First-principles data

| crystal | system | theory | remark | highest harmonic wavenumber of H [cm-1] | Bader charge of H [e] |
|---|---|---|---|---|---|
| hydrogen interstitial (H_i) in a-In-Si-Zn-O with In:Si:Zn = 3:1:2 | q = -1, H bound to 3 In at 1.73/2.28/2.39 Å, closest H···O contact 2.27 Å | DFT-r2SCAN | a learned potential made the glass; this method's wavenumbers just missed their lab check | 1798 | -0.38 |
| H interstitial in amorphous In-Mg-O (In:Mg = 5:1) | H attached to In (1.86 Å) and a second In (2.13 Å), 2.54 Å from the closest O, charge state q = -1 | DFT-r2SCAN | a learned potential made the glass; this method's wavenumbers just missed their lab check | 1322 | -0.45 |